Computed values

At the r2SCAN level, neutral Vac_Bi (11-fold site) in Bi3Pt2Mg8 (Cmmm) (26-atom supercell) shows a density of states N(E) averaged over approximately E_F ± 0.4 eV of 0.315 states/eV per atom.